Computed values

Q: What does DD-RSH-CAM give for BaSrCd$_2$Cr$_4$O$_{16}$ [P$\bar{4}$m2, tetragonal]?
A: The calculated energy band gap is 5.53 eV.

Q: What does DFT-HSE06 give for a (010) film of MgCdS2 (about 13 Å thick, with Zn for the outermost Mg)?
A: The calculated energy band gap is 1.20 eV.